crystal & space group & case & experiment & functional & remark & static dielectric constant \\
\hline
germanium(IV) oxide & P6$_2$22, no. 180 & on the lattice of TiO2 & unstrained GeO2 (phase not stated): static permittivity 7.44 (in the basal plane, 298 K, infrared) & r²SCAN+D3(BJ) & - & 6 \\
vacancy-ordered double perovskite cesium hexachloroplatinate(IV) & Fm-3m, no. 225 & +1% uniaxial strain along [111], other dimensions held & - & PBEsol & - & 6 \\
lead(II) zirconate & P4mm, no. 99 & on the lattice of PbTiO3 & unstrained PbZrO3 (Pbam): static permittivity 200 (ceramic, at 1 MHz) & PBEsol & - & 106 \\
calcium diiodide & Pnnm, no. 58 & +1.6% uniaxial strain along [010], other dimensions held & - & r²SCAN & - & 7 \\
magnesium orthogermanate & P-3m1, no. 164 & +1% biaxial strain in the (0001) plane, other dimensions held & - & PBE & - & 10 \\
Zn$_3$SeTe$_2$ & I-4m2, no. 119 & - & - & PBEsol & doubtful & 11 \\
AlGa$_2$N$_3$ & Imm2, no. 44 & +1.5% biaxial strain in the (001) plane, other dimensions held & - & PBEsol & - & 10 \\
mercury(II) sulfate & F-43m, no. 216 & - & - & PBEsol & - & 6 \\
alpha-sodium aluminum dioxide & - & -1% uniaxial strain along [1-100] & - & PBE & - & 9 \\
ordered ZnS$_{0.5}$Se$_{0.5}$ & P-4m2, no. 115 & - & - & PBE & - & 10 \\
zinc blende aluminium arsenide & - & at 2 GPa & AlAs (zincblende, F-43m) at ambient pressure: static permittivity 10.1 (298 K) & PBE+D3(BJ) & - & 11 \\
ordered Sn$_{0.25}$Si$_{0.75}$C & P3m1, no. 156 & +3% biaxial strain in the (0001) plane & - & PBEsol & - & 12 \\
γ-phosphorus(V) nitride & - & -1.2% biaxial strain in the (001) plane & P3N5 (amorphous): static permittivity 4.4 (film, 298 K, plasma-deposited, independent of frequency) & PBEsol & - & 10 \\
BiSbCl3I3 & P3 & - & - & PBE+D3(BJ) & - & 17 \\
2H-carborundum & - & at 5 GPa & SiC (6H, P63mc) at ambient pressure: static permittivity 9.7 & PBE & - & 10 \\
ordered Mg$_{0.25}$Cd$_{0.25}$Zn$_{0.5}$O & Amm2, no. 38 & -1.2% biaxial strain in the (001) plane & - & PBE & doubtful & 10 \\
SrGeTi$_2$O$_6$ & P4mm, no. 99 & - & - & PBEsol & - & 66 \\
ordered Mg$_{0.75}$Zn$_{0.25}$O & P4/mmm, no. 123 & -3.6% uniaxial strain along [001], other dimensions held & - & PBE & - & 13 \\
ordered In$_{0.5}$Sc$_{0.25}$Al$_{0.25}$N & Cm, no. 8 & on the lattice of In2GaAlN4 & - & PBE & - & 11 \\
BiPS4 & I-4 & - & - & LDA & doubtful & 46 \\
c-zirconium(IV) oxide & - & at 6 GPa & ZrO2 (cubic, Fm-3m) at ambient pressure: static permittivity 29.3 & r²SCAN & - & 34 \\
PbSb2O6 & P-31m & at 6 GPa & - & PBE & - & 14 \\
Cd4S3Se & P3m1 & -1.5% biaxial strain in the (0001) plane & - & PBE & doubtful & 10 \\
zinc zirconate & R3c, no. 161 & - & - & PBE & - & 41 \\
triclinic bismuth orthoniobate & - & - & BiNbO4 (phase not stated): static permittivity 43 (ceramic, at 4.3 GHz) & r²SCAN & - & 46 \\
titanium orthosilicate & Cmmm, no. 65 & - & Ti0.5Si0.5O2 (alloy): static permittivity 23 (sol-gel film calcined at 600 C, 0.5 kHz to 13 MHz, approximate) & LDA & doubtful & 73 \\
PbSi$_5$N$_8$ & R-3m, no. 166 & +3% biaxial strain in the (0001) plane & - & r²SCAN & - & 17 \\
Ga$_2$AlPAs$_2$ & Imm2, no. 44 & -0.5% biaxial strain in the (001) plane & - & PBE & doubtful & 14 \\
LiAgF$_2$ & R-3m, no. 166 & -2% uniaxial strain along [1-100] & - & PBE & - & 9 \\
ordered Cd$_{0.5}$Zn$_{0.5}$Sc$_2$O$_4$ & F-43m, no. 216 & - & - & PBEsol & - & 17 \\
K4CdP2 & R-3m & +0.8% uniaxial strain along [11-20] & - & PBEsol & doubtful & 9 \\
Ag$_2$MgC$_2$O$_6$ & R-3, no. 148 & on the lattice of Na2MgC2O6 & - & PBEsol & - & 9 \\